At the HSE06 level, tetragonal Ba3In2O6 [I4/mmm] (temperature: 300) shows a lattice thermal conductivity along the most conductive direction at room temperature from the Boltzmann transport equation with HSE06 of 2.12 W/m-K, a mean lattice contribution to the thermal conductivity at room temperature with all elements monoisotopic (Boltzmann equation, HSE06) of 1.91 W/m-K, a four-phonon scattering rate normalized to the total rate for heat-carrying phonons at room temperature (BTE at the HSE06 level) of 23.6 %, a phonon mean free path at 50% cumulative lattice thermal conductivity at room temperature (BTE, HSE06) of 4.8 nm, a lattice contribution to the a-axis thermal conductivity at room temperature (HSE06 + BTE) of 2.12 W/m-K and a bb component of the lattice thermal conductivity tensor at room temperature (BTE with HSE06 force constants) of 2.12 W/m-K.